First-principles data

Compound & Space group & System & Method & Remark & Result \\
\hline
Hf$_2$Pt$_2$Co$_2$ZnGa & P-4m2 & at 1.5 GPa & DFT (PBEsol) & - & change in volume -0.774 % \\
NbMo7 & P4/mmm & +2.4% shear strain between [100] and [001] & r2SCAN-L & - & density of states within about 0.2 eV of the Fermi level 0.547 states/eV per atom \\
Hf$_2$TaS$_2$Se$_4$ & Cm & - & r2SCAN+D3(BJ) & doubtful: it includes the strain energy of another functional's geometry & energy of formation -1.43 eV per atom \\
MgTiCl$_6$ & R-3 & - & GW (G₀W₀@PBE) & - & calculated band gap 3.97 eV \\
Li$_6$PO$_5$I & F-43m & (001)-plane biaxial strain: +3%, cell clamped out of plane & DFT (PBEsol) & - & energy relative to the unstrained cell 8.214 meV/atom; mean in-plane stress, positive in tension 3.681 GPa \\
Mn5ZnGa4 & P4/mmm & +1.6% biaxial strain in the (001) plane & DFT (PBEsol) & - & net moment 1.23 μB per atom \\
GaSb$_4$P$_2$As$_3$ & R3m & - & HSE06 hybrid DFT & - & density of states within about 0.2 eV of the Fermi level 0.065 states/eV per atom \\
Cd$_6$MgZnS$_6$Se$_2$ & Fmm2 & (010) plane strained biaxially by +3.6% & AK13 & - & hole mass (harmonic mean over directions) 0.712 m_e \\
MgMn$_3$Hg$_2$Te$_6$ & C2 & - & HSE06 hybrid DFT & - & mean distance from the Mn site to its 4 nearest neighbours 2.770 Å \\
AlW4Mo5 & P4/mmm & - & PET-OMAD-S (machine-learned potential) & without LO-TO splitting & top optical phonon 322 cm⁻¹ \\
Y$_2$ZrIr$_3$ & P4/mmm & (001) plane strained biaxially by -1% & r2SCAN meta-GGA & - & lattice constant a 3.250 Å; lattice constant c 10.84 Å; density 12.27 g/cm³; mean distance to the nearest neighbour 2.864 Å; shortest distance from Zr to its first shell of neighbours 2.798 Å; longest distance from Zr to its first shell of neighbours 2.798 Å \\
CdPdPtGe₂ & I4̄m2 & - & MACE-MPA-0 (machine-learned potential) & doubtful: it relaxed to a cell whose proportions differ from the given one's by over 8% & energy of formation -0.24 eV per atom \\